Cu₃Ni (Pm3̄m), (111) facet, t_film = 6.1 Å by AM05 -> electron work function 4.9 eV
HfGe₂, (001) thin film, thickness ~9 Å, Lu replacing the outermost Hf atoms by SCAN -> electron work function 3.9 eV
MgZrRuGa (F-43m), (110) surface, 4.5 Å film by PBEsol -> electron work function 3.7 eV
AlB₂P₂As (P3m1), (112̄0) facet, t_film = 10.0 Å by r2SCAN -> electron work function 4.6 eV
Pt₂Ga₃, (0001) thin film, thickness: approx. 10 Å by PBEsol -> electron work function 4.3 eV
SnBi, (001) thin film, thickness: approx. 10 Å by r2SCAN -> electron work function 4.1 eV
L12 LiAl₃, (311) facet, t_film = 12.1 Å by PBE -> electron work function 4.0 eV
MnNiTe₂ (R3̄m), (112̄0) facet, t_film = 3.8 Å by LDA (remark: doubtful) -> electron work function 4.8 eV
WGeSi (Cmcm), (001) facet, t_film = 11.6 Å by PBEsol -> electron work function 4.5 eV
WC-type VN, (112̄0) facet, t_film = 5.5 Å by RPBE -> electron work function 3.9 eV [observed: VN (Fm-3m): work function 3.56 eV]
1T-TiSe2 (P-3m1), sheet, 5 layers by PBE+D3(BJ) -> electron work function 5.3 eV
W₂Mo (C2/m), (100) facet, t_film = 19.1 Å by PBE -> electron work function 4.0 eV
CuBi (P6₃/mmc), (101̄0) facet, t_film = 7.5 Å by PBEsol -> electron work function 3.9 eV
LiMg₂Sn (Cm), (010) facet, t_film = 10.0 Å by PBEsol -> electron work function 2.9 eV
TaW, (100) thin film, thickness ~10 Å, Nb replacing the outermost Ta atoms by PBEsol -> electron work function 4.0 eV
Ni₂ZnGa, (110) thin film, thickness ~8 Å, Si replacing the outermost Ga atoms by PBE -> electron work function 4.8 eV
NiGe, (001) thin film, thickness: approx. 9 Å by rev-vdW-DF2 -> electron work function 4.6 eV
SrCu₂Sb₂ (P4/nmm), (100) facet, t_film = 6.9 Å by r2SCAN -> electron work function 4.2 eV
Ni₂P (P6̄2m), (101̄0) facet, t_film = 5.0 Å by LDA -> electron work function 5.1 eV
La₂Sn (P6₃/mmc), (101̄0) facet, t_film = 19.7 Å by optB88-vdW -> electron work function 2.9 eV
MoSSe, bismuth-on-molybdenum substitution (BiMo) in a sheet, 1 out of 12 by optB86b-vdW (remark: doubtful) -> electron work function 5.2 eV
Sb, (112̄0) thin film, thickness ~9 Å, Sn replacing the outermost Sb atoms by PW91 -> electron work function 4.0 eV
NbAs (I4₁md), (110) facet, t_film = 3.6 Å by PBEsol -> electron work function 4.4 eV
Au₂InGa₂ (P6₃/mmc), (0001) facet, t_film = 12.8 Å by PBEsol (remark: doubtful) -> electron work function 4.2 eV
PbGeO₄ (Cmmm), (010) facet, t_film = 3.4 Å by PBE -> electron work function 6.0 eV
In (I-43d), (001) surface, 5.6 Å film by r2SCAN (remark: doubtful) -> electron work function 4.0 eV [observed: In (phase not stated): work function 4.12 eV (polycrystal or average over low-index faces)]
MoReSe₄ (C2/m), 2D form, 2-layer by PBE+D3(BJ) -> electron work function 4.2 eV
Pd4Se (P-421c), (001) surface, 5.6 Å film by r2SCAN -> electron work function 5.0 eV
Ti (P6/mmm), (10-10) surface, 5.1 Å film by RPBE -> electron work function 3.7 eV [observed: Ti (P63/mmc): work function 4.33 eV (approximate)]
HfZrTi₂Se₈ (P2/m), 2D form, 1 ML by LDA -> electron work function 5.6 eV
GaSb (Pa3̄), (001) facet, t_film = 11.3 Å by PBE -> electron work function 4.3 eV [observed: GaSb (cubic, F-43m): work function 4.76 eV (300 K)]
HfTiN2 (P-3m1), (10-10) surface, 7.9 Å film by r2SCAN -> electron work function 4.1 eV